First-principles data

According to diffusion Monte Carlo on cohesion (with LDA's fixed nodes, against r2SCAN), NaBaBO₃ [C2/m, no. 12] has a DMC correction to E_coh of -0.05 eV/atom.